Simulation summary

Th-Pb compound ThPb (space group No. 166) | BLYP | average Fermi velocity 4.442 10⁵ m/s | relative energy E_rel (reference: I41/amd structure) 44.90 meV/atom